Computed values

When Ti substituted on the Co sublattice at the Si-terminated CoSi2(111) ‖ N-terminated WC-type TaN(0001) coincidence interface (substitutional solute on the Co sublattice at 0.3 Å from the interfacial plane, 0.86 nm² per solute, 7:12 supercell matching, rotation 10.9°, in-plane strain in TaN of -2.2% and -2.2%) is calculated with r²SCAN (remark: not checked against measurements; an idealized interface, with no sites tried inside the TaN; a lower structure may exist; the clean interface may be only metastable; the solute relaxes over 1 Å off that site), the segregation energy from its most stable form, off the lattice sites beside an empty Co site, in bulk CoSi2 (negative if bound) is -2.65 eV. We ran r²SCAN ΔSCF on r²SCAN+rVV10 geometries on a C atom (bonded to 3 F and C; C-F 1.34 Å, C-C 1.53 Å) of intact adsorbed hexafluoroacetylacetone (enol) on pristine Pt(111) (surface coverage 0.94 nm⁻²) (remark: not checked against measurements) and found that its core-level C 1s binding-energy shift (relative to C bonded to 3 F and C in gaseous Hhfac, 1.34, 1.34, 1.34 and 1.52 Å from its heavy neighbours, after adding the adsorbate-free surface's work function) is -1.94 eV, its initial-state part of the C 1s shift (relative to C bonded to 3 F and C in gaseous Hhfac, 1.34, 1.34, 1.34 and 1.52 Å from its heavy neighbours, after adding the adsorbate-free surface's work function) is 0.20 eV and its final-state (screening) part of the C 1s shift (relative to C bonded to 3 F and C in gaseous Hhfac, 1.34, 1.34, 1.34 and 1.52 Å from its heavy neighbours, after adding the adsorbate-free surface's work function) is -2.14 eV. We ran HSE06 on r²SCAN geometries on an O atom (bonded to 2 In and 2 Ga; 3.31 Å from the defect) at an O vacancy holding one H (charge -1; as H on metal; the missing O was bonded to 1 In and 2 Ga; nearest metals Ga at 1.6 Å, In at 1.7 Å, Ga at 2.2 Å, Ga at 3.3 Å and In at 3.4 Å) in amorphous indium gallium oxide with an atomic In:Ga ratio of 1:5 (remark: such values missed their lab check; a learned potential made the glass; metals trap two of the electrons, and in HSE06 such forms are almost never as stable as charge +1; includes a lasting rearrangement of the glass) and found that its quadrupole coupling C_Q of ¹⁷O is 1.67 MHz. We ran TASK on r²SCAN geometries on MgZnO2:Sb (space group Pmc2₁) with Sb substituting 12.5% of Mg, [Sb_Mg] = 2.6×10²¹ cm⁻³ (ordered alloy, periodic neutral dopants, undoped r2SCAN lattice parameters, site sym. m, w/o SOC) (remark: not checked against measurements; the host is distorted throughout the cell; another form is close in energy, and other methods may prefer it) and found that its theoretical mean energy of the minority-spin impurity band in the gap (above the valence band edge) is 0.80 eV, its theoretical bottom of the minority-spin impurity band in the gap (above the valence band edge) is 0.57 eV, its theoretical top of the minority-spin impurity band in the gap (above the valence band edge) is 0.89 eV, its filling of the minority-spin impurity band in the gap is 100 %, its share on Sb of the minority-spin impurity band in the gap is 24 % and its share on Sb's neighbors of the minority-spin impurity band in the gap is 58 %. We ran HSE06 on r²SCAN+rVV10 geometries on a HfS2-supported HfSSe layer (Se-Hf-S upward) in AbC BaC registry (stacking notation starts at the bottom, capitals mark anions, common in-plane lattice imposed on the layers) (remark: not checked against measurements) and found that its theoretical band gap is 1.35 eV. When Th substituting for Ir at the Σ9 (221)[1-10] symmetric tilt grain boundary in fcc Ir (one Th atom per 0.45 nm² of boundary, pulled along its normal at 0 K with the lateral lattice held, 76-site bicrystal 5.4 Å across at its narrowest with boundaries 13 Å apart, strain counted from the clean bicrystal's length) is calculated with r²SCAN (remark: a rearranged structure's, as it gave way in part first, so it may depend much on the loading steps), the distance between the Ir-Ir neighbours that the load stretches most (at the highest stress) is 5.86 Å, the radius of the largest void, to the nearest nucleus (at the highest stress) is 2.7 Å and the largest lateral slip between neighbouring atoms (at the highest stress) is 2.6 Å. We ran r²SCAN with semicore states on an O atom (bonded to 3 Ga at 1.89 to 1.92 Å) in amorphous Ga-Zn oxide (Ga:Zn = 5:1) (defect-free, quenched sample 8) (remark: such values missed their lab check; a learned potential made the glass) and found that its quadrupole coupling C_Q of ¹⁷O is 5.83 MHz. When H_i in zinc-blende gallium antimonide (net charge -1 e) is calculated with r²SCAN + T-matrix (remark: not checked against measurements; the defect's scattering is probably a little low; a charged defect's resonance can depend on the cell's size), the lowest resonant phonon-scattering frequency (sharp or broad, from the scattering phase shifts) is 2.6 THz. When the reaction W-O + H2O → W-OH + H-O of one molecule with one W-O bond in amorphous WO3 network (attack at the W of one WO6 unit, 1.94 Å bond taken as typical, leaving O shared by 2 W with a bridging angle of 121°) is calculated with transition-state theory on r²SCAN+rVV10 (remark: not checked against measurements; a learned potential made the glass; other bonds change too; its cells are open ones, with large voids; may be several orders of magnitude too high; the search is unsure in glasses with a metal; the highest of 2 saddles; rough, as the saddle's unstable mode wasn't resolved; a higher saddle may lie on the way; no tunnelling or back reaction), the log10 of the rate per bond in s⁻¹ (in equilibrium with the gas at 1 bar, 25 °C) is -13.0. When a C atom (in C13H17HfO; bonded to H, 2 C and Hf; one of 6 alike) of reacted Hf(MeCp)2Me(OMe) (split into C13H17HfO (on Ru) and CH3 (on Ru)) on bare Ru(0001) (coverage 0.63 per nm²) is calculated with PBEsol ΔSCF on r²SCAN+rVV10 geometries (remark: not checked against measurements; other products may be lower; a charge-transfer final state, so the main line may lie higher), the core-level C 1s binding-energy shift (relative to C bonded to H, 2 C and Hf in gaseous Hf(MeCp)2Me(OMe), a weighted mean over 8 such atoms, after adding the adsorbate-free surface's work function) is -0.06 eV. We ran r²SCAN on r²SCAN+rVV10 geometries on a surface Si atom (bonded to 3 Si, and to C of the adsorbate; 1.9 Å below the adsorbate-free surface's top heavy atom) beside reacted CF2 (turned into C2H3F2 (with CH3 from the slab, on Si)) on Si(111) with CH3 chemisorbed on all top-layer Si atoms, one per atom (surface coverage 0.87 nm⁻²) (remark: other products may be lower) and found that its Bader charge of Si (ground state) is 0.45 e and its Bader charge of Si (with the core hole, counting its charge) is -0.79 e. We ran LAK on r²SCAN geometries on a Ga atom (neighbours O at 1.86, 1.90, 1.91 and 2.17 Å; nearest metal Zn at 2.82 Å; 1.83 Å from the defect) at an O vacancy with one H 2.4 Å away (charge 0; as H on metal; the missing O was bonded to 1 Ga and 2 Zn; the metals nearest to the vacant site are Zn at 1.6 Å, Ga at 1.8 Å, Ga at 2.7 Å, Zn at 2.9 Å and Zn at 3.4 Å) in amorphous indium gallium zinc oxide with an atomic ratio of In:Ga:Zn = 1:3:6 (remark: not checked against measurements; a learned potential made the glass; the isotropic part lacks core polarization; this form is never the stable one in HSE06) and found that its isotropic ⁶⁹Ga hyperfine coupling is 1032 MHz, its principal ⁶⁹Ga hyperfine value (smallest in size) is 990 MHz, its principal ⁶⁹Ga hyperfine value (middle in size) is 991 MHz and its principal ⁶⁹Ga hyperfine value (largest in size) is 1115 MHz. When Re on Ga's site in zinc-blende GaP (F-43m) is calculated with r²SCAN with HSE06 band edges (remark: spin-orbit coupling matters here, and is left out; less sure for a partly filled d or f shell), the transition level above valence band (+1/0) is 0.39 eV, the transition level below conduction band (+1/0) is 1.87 eV, the transition level above valence band (0/-1) is 1.73 eV and the transition level below conduction band (0/-1) is 0.53 eV. When the band of the antisymmetric Mo-C stretch of C bonded to Mo and O (3 modes per cell) at the reacting site after the step Mo(CO)6 → Mo(CO)5* + CO on β-Si3N4(0001) with surface densities of 6.0 nm⁻² for NH2 and 6.0 nm⁻² for NH (supercell cross-section 1.5 nm²) is calculated with r²SCAN+rVV10 (remark: the product may have lower forms; less sure, as it couples to atoms that were held), the share of the named motion in the band is 69 %. When Mo_Al in wurtzite aluminum nitride (P6_3mc) (charge +2, spin 1/2, about Cs symmetry, nucleus: N with 1 Mo at 1.95 Å and 3 Al at 1.96 Å, 1.95 Å from the atom with the most spin) is calculated with HSE, the isotropic ¹⁴N hyperfine coupling a is -2.00 MHz, the axial ¹⁴N hyperfine coupling b (A∥ = a + 2b) is 3.26 MHz, the quadrupole coupling eQVzz/h of ¹⁴N is -0.82 MHz, the field-gradient asymmetry η is 0.20, the net spin on the atom (in its Voronoi cell) is 0.053 electrons and the net p spin on the atom (in its PAW sphere) is 0.020 electrons. When the aqueous reaction step H3PO4 + Y(OH)2(OHf(OH)3)(H2O) → P(O)(OH)2(OHf(OH)3) + Y(OH)3(H2O) (solutes in molecular (undissociated) form, 1 M in pure water, implicit solvation only) is calculated with PBE0-D3(BJ)/SMD//B3LYP-D4 (remark: checked against only a few measurements), the Gibbs energy of reaction at 25 °C is -12.0 kJ/mol. When an O atom (bonded to 1 In and 3 Zn; 3.05 Å from the defect) at interstitial H (charge +1; as a hydroxyl; nearest metals In at 2.4 Å, Zn at 2.4 Å, Zn at 2.5 Å, Zn at 2.6 Å and Zn at 2.7 Å) in amorphous indium gallium zinc oxide with an atomic ratio of In:Ga:Zn = 2:1:3 is calculated with LAK on r²SCAN geometries (remark: such values missed their lab check; a learned potential made the glass; the sign means little, as η is near 1), the quadrupole coupling C_Q of ¹⁷O is -2.09 MHz. When the reaction Ni(Me-amd)2* → Ni(CH3NC(CH3)NCH2)(Me-amd)* + H* on Al/Ni-terminated NiAl(110) precovered with 11.0 H per nm² (1.64 nm² cell, Me-amd: N,N'-dimethylacetamidinate) is calculated with optB88-vdW//rev-vdW-DF2 (remark: the same calculation in rev-vdW-DF2 missed its lab check on clean surfaces' barriers), the activation barrier from the adsorbed reactant is 1.97 eV and the energy of the transition state relative to the gas-phase reactant is -1.62 eV. We ran ωB97X-D3(BJ) on the product-side complex in the gas-phase protolytic ligand exchange GaHF2 + H2 → GaH2F + HF (singlet state) and found that its Ga-F distance (bond that the reaction breaks) is 2.22 Å, its Ga-F Mayer bond order (bond that the reaction breaks) is 0.26, its H-H distance (bond that the reaction breaks) is 3.09 Å, its H-H Mayer bond order (bond that the reaction breaks) is 0.00, its Ga-H distance (bond that the reaction forms) is 1.55 Å and its Ga-H Mayer bond order (bond that the reaction forms) is 0.95. When C on S's site in zinc-blende ZnS (F-43m) is calculated with HSE (remark: a charge may not be stable; the host's gap may be too narrow), the transition level above valence band (+4/+3) is 0.08 eV, the transition level below conduction band (+4/+3) is 3.30 eV, the transition level above valence band (0/-1) is 1.03 eV and the transition level below conduction band (0/-1) is 2.35 eV. When Cd_Si in 4H-silicon carbide (4H polytype, charge +1, spin 3/2, on the hexagonal site of Si, about C3v symmetry, nucleus: C with 3 Si at 1.86 Å and 1 Cd at 2.18 Å, with the most spin, mean of 4 alike) is calculated with r²SCAN on HSE06 geometries, the net spin on the atom (in its Voronoi cell) is 0.431 electrons. When a nearest-neighbor H_i–Al_Si pair in zircon-type ZrSiO4 (most stable configuration of each charge state) is calculated with DD-r²SCAN (remark: not checked against measurements), the lowest principal value of the elastic dipole (positive if it expands the crystal) (charge 0) is 4.0 eV, the middle principal value of the elastic dipole (positive if it expands the crystal) (charge 0) is 9.6 eV and the highest principal value of the elastic dipole (positive if it expands the crystal) (charge 0) is 13.0 eV. We ran RPBE at r²SCAN's lattice on a nearest-neighbor Ta_Hf–Si_Hf pair in m-hafnium oxide (charge 0, C1 symmetry, local vibrational mode: the highest of 2, mainly a stretch of O-Si) (remark: its lab check passed, but had no case like this) and found that its harmonic wavenumber is 834 cm-1. We ran TASK on La_Hf point defect close to the interface of amorphous HfO2 on amorphous InGaZn4O7 (at a depth of 0.8 Å in amorphous HfO2 from interface 1, 5-fold coordinated by O) (remark: one site in one model; involves a charge at which the stack's own anions bond to each other; the same calculation in HSE06 missed its lab check) and found that its effective correlation energy U (charge 0) is -0.84 eV.